Calculated properties

Calculations on Fr2O in P-3m1 with r2SCAN+rVV10 yield a net magnetic moment of 0.00 μB/atom.

Calculations on tetragonal Al₂SnS₄ in I4 with r2SCAN meta-GGA yield a net magnetic moment of 0.00 μB/atom.

With r2SCAN+rVV10, we obtain for CsInSbTe in C2/c a net magnetic moment of 0.00 μB/atom.

With r2SCAN meta-GGA, we obtain for tetragonal UN₂ (uranium dinitride) in P4₂/mnm a net magnetic moment of 0.00 μB/atom.